First-principles data

Calculations on ErSr3Mg8 [P-4m2] with DFT-PBEsol (remark: doubtful: the run may have ended in a false, metastable or unconverged electronic or spin state) yield a ΔE_f of -0.1 eV/atom.